DD-PBE0 on HSE06 geometries run on wurtzite AlN (space group P63mc), Ca on Al's site next to Mg on Al's site, charge -1, spin 1/2, about Cs symmetry, nucleus: Al with 4 N at 1.87 to 1.90 Å, 4.5 Å from the atom with the most spin, mean of 2 alike finished: aluminum-27 nuclear quadrupole coupling eQV_zz/h = 2.36 MHz, spin-up minus spin-down electron count in the atom's Voronoi cell = 0.004 electrons